DFT results

crystal; symmetry; system; method; formation energy with respect to competing phases (LDA) [meV atom⁻¹]
Co3PSi5; No. 164; compare: mixture; LDA against the same mixture relaxed again; 36